Calculated properties

- orthorhombic Cr3BO6 [No. 62]: r2SCAN+U shifted to the HSE06 gap refractive index at 589 nm (along a) 2.15, refractive index at 589 nm (along b) 2.15, refractive index at 589 nm (along c) 2.13
- monoclinic Cs5PuO6 [No. 12]: r2SCAN shifted to the HSE06 gap refractive index at 589 nm (along a) 1.97, refractive index at 589 nm (along b) 1.98, refractive index at 589 nm (perpendicular to the ab plane) 2.00
- tetragonal CaThV2O8 [No. 119]: r2SCAN shifted to the HSE06 gap refractive index at 589 nm (across c) 2.01, refractive index at 589 nm (along c) 2.19
- hexagonal CaAlAsO [No. 186]: r2SCAN shifted to the HSE06 gap refractive index at 589 nm (across c) 2.68, refractive index at 589 nm (along c) 2.32
- triclinic C13H18N2O3Sn [No. 2]: r2SCAN+rVV10 shifted to the HSE06 gap refractive index at 589 nm (at 48° from a) 1.65, refractive index at 589 nm (at 45° from a) 1.91, refractive index at 589 nm (at 17° from c) 2.21
- monoclinic Bi6TiO8(PO4)2 [No. 5]: r2SCAN shifted to the HSE06 gap refractive index at 589 nm (at 31° from a) 2.18, refractive index at 589 nm (along b) 2.21, refractive index at 589 nm (at 11° from c) 2.25
- rhombohedral K2NaEuCl6 [No. 166]: r2SCAN+rVV10 shifted to the HSE06 gap refractive index at 589 nm (across c) 1.65, refractive index at 589 nm (along c) 1.66
- monoclinic In3Al13S21 [No. 8]: r2SCAN shifted to the HSE06 gap refractive index at 589 nm (at 3° from a) 2.31, refractive index at 589 nm (along b) 2.32, refractive index at 589 nm (nearly perpendicular to the ab plane) 2.32
- monoclinic MnV3(PO4)4 [No. 6]: r2SCAN+U shifted to the HSE06 gap refractive index at 589 nm (along b) 1.42, refractive index at 589 nm (at 8° from c) 1.72, refractive index at 589 nm (nearly perpendicular to the bc plane) 2.03
- triclinic KTiHF6 [No. 1]: r2SCAN shifted to the HSE06 gap refractive index at 589 nm (at 32° from b) 1.44, refractive index at 589 nm (at 34° from a) 1.47, refractive index at 589 nm (at 58° from b) 1.50
- K2ReI2Br4 [C2/m]: r2SCAN+rVV10 shifted to the HSE06 gap refractive index at 589 nm (at 12° from c) 2.15, refractive index at 589 nm (along b) 2.15, refractive index at 589 nm (at 46° from a) 2.35
- monoclinic Ba4BiAsCl2 [No. 10]: r2SCAN shifted to the HSE06 gap + SOC refractive index at 589 nm (along b) 2.58, refractive index at 589 nm (along c) 2.80, refractive index at 589 nm (perpendicular to the bc plane) 2.97